With r²SCAN, we obtain for the (010) intermetallic Ti3TaW4 surface (Cmm2) (9.0 Å thick film) an E_vac − EF of 4.8 eV.
Calculations on K4ZnCdPbSn (Cm) with HSE06 (remark: doubtful: it includes the strain energy of another functional's geometry) yield a mixing energy relative to K4Zn2PbSn and K4Cd2PbSn in the Amm2 structure of 0.081 meV/atom.
Calculations on the (101) intermetallic Mg3PtAu2 surface (P4/mmm) (12.1 Å thick film) with r²SCAN (remark: doubtful) yield a density of states within about 0.2 eV of the Fermi energy of 0.308 states/eV per atom.
With PBEsol, we obtain for a neutral P-on-B antisite (site 5 of 6) in B6N3P2As (P3m1) (48-atom cell) a density of states within about 0.4 eV of the Fermi energy of 0.106 states/eV per atom.